First-principles data

C15 HfW2, point defect V(Hf)^{×}, 24-site supercell, μ_W at the W-rich limit by r2SCAN+rVV10 (remark: doubtful: it includes the strain energy of another functional's geometry) → defect formation energy 6.5 eV
TaWS4 in P-6m2, #187, point defect W(Ta)^{×}, 24-atom host supercell, chemical potentials taken from the elemental phases by DFT (LDA) (remark: doubtful: it includes the strain energy of another functional's geometry) → defect formation energy 0.6 eV
SnGe in P21/m, #11, point defect V(Ge)^{×} (next to 1 Ge and 3 Sn), 24-site supercell, μ_Sn at the Sn-rich limit by PET-OMat-S (machine-learned potential) → defect formation energy 1.6 eV
ZrTa2C3 in Pmmm, #47, point defect C(i)^{×}, 24-atom host supercell, chemical potentials taken from the elemental phases by DFT-PBE → defect formation energy 4.5 eV